DFT results

W4S5Se3 (Pm, #6) by r2SCAN+D3(BJ) -> hole mass (harmonic mean over directions) 0.722 m_e